Calculated properties

Within mBEEF, a Ti atom occupying an Al lattice site (site 1 of 2) in trigonal InYAl2N4 (space group P3m1, #156) (under +3% of biaxial strain in the (0001) plane (on the ordered crystal's own axes), 1 in 8) (remark: doubtful: the moment doesn't fit the electron count, so bands are partly filled on this k-mesh) is found to have a total magnetic moment per cell of 0.655 μ_B and a maximum local spin moment of 0.332 μ_B. A Pb atom occupying an In lattice site in tetragonal Mg2AuIn (space group P4/mmm, #123) (1 in 8) was studied in DFT-PBEsol, where its density of states within about 0.4 eV of the Fermi energy equals 0.353 states/eV per atom.